Calculated properties

BEEF-vdW run on HfMnIrRh [F-43m, cubic], neutral hafnium-on-rhodium antisite (Hf_Rh), 32-atom cell, μi = μi(pure element) (remark: doubtful: it includes the strain energy of another functional's geometry) finished: formation energy = 2.25 eV
GGA-PBEsol run on Ni3Si4 [P-1, triclinic], neutral nickel vacancy defect (v_Ni) (8-fold site), 35-site supercell, μ_Ni at the Ni-rich limit finished: formation energy = 2.34 eV
vdW-DF-C09 run on Ti5Ga3 [C2/c, monoclinic], neutral gallium vacancy defect (v_Ga) (next to 2 Ga and 8 Ti), 32-site supercell, μ_Ga at the Ga-rich limit (remark: doubtful: it includes the strain energy of another functional's geometry) finished: formation energy = 3.02 eV
r²SCAN+D3(BJ) run on Ti2WMoS8 [Imm2], neutral W-on-Ti antisite, 24-atom cell, from the pure elements finished: formation energy = 1.97 eV
HSE run on Zr2Al2Si2C5 [R-3m, rhombohedral], neutral aluminum vacancy defect (v_Al), 33-atom cell, μi = μi(pure element) (remark: doubtful: it includes the strain energy of another functional's geometry) finished: formation energy = 4.59 eV
r²SCAN run on HfRe3S4Te4 [R3m, rhombohedral], neutral tellurium-on-rhenium antisite (Te_Re), 24-atom cell, μi = μi(pure element) finished: formation energy = 3.67 eV
rev-vdW-DF2 run on Hf2Nb2TiC5 [R3m, rhombohedral], neutral niobium vacancy defect (v_Nb) (site 1 of 2), 40-atom cell, μi = μi(pure element) (remark: doubtful: it includes the strain energy of another functional's geometry) finished: formation energy = 7.39 eV
HSE run on TiMoC [R3m], neutral Ti vacancy (site 1 of 2), 24-atom cell, from the pure elements (remark: doubtful: it includes the strain energy of another functional's geometry) finished: formation energy = 4.35 eV
SevenNet-0 (machine-learned potential) run on RuPt [P4/mmm, tetragonal], neutral oxygen interstitial defect (O_i), 32-site supercell, μ_Pt at the Pt-rich limit finished: formation energy = 0.78 eV
PET-MAD-S 1.6 (machine-learned potential) run on SrAgAl6 [P4/mmm], neutral Al vacancy (5-fold site), 32-atom cell, from the pure elements finished: formation energy = 1.26 eV
GGA-PBEsol run on AuBiOS [Cmme, orthorhombic], neutral hydrogen interstitial defect (H_i), 32-atom cell, μi = μi(pure element) (remark: doubtful: the cell's symmetry or starting geometry may have kept it from a lower structure) finished: formation energy = 1.08 eV
GGA-PBEsol run on V6RhCo [Pm-3, cubic], neutral rhodium vacancy defect (Va_Rh), 32-atom cell, μi = μi(pure element) finished: formation energy = 4.56 eV
r²SCAN run on Ta2Nb3C4 [C2/m, monoclinic], neutral tantalum-on-niobium antisite (Ta_Nb) (6-fold site), 27-atom cell, μi = μi(pure element) finished: formation energy = -0.04 eV
vdW-DF2 run on CoNi2CuAl4 [P4mm, tetragonal], neutral nickel-on-aluminum antisite (Ni_Al) (next to 6 Al, 4 Cu and 4 Ni), 32-atom cell, μi = μi(pure element) (remark: doubtful: it includes the strain energy of another functional's geometry) finished: formation energy = 0.28 eV
GGA-PBEsol run on Na2AgSbCl6 [R3], neutral O interstitial, 40-atom cell, from the pure elements finished: formation energy = 0.65 eV
GGA-PBEsol run on Y3AsS2 [Immm], neutral B interstitial, 30-atom cell, from the pure elements finished: formation energy = 2.78 eV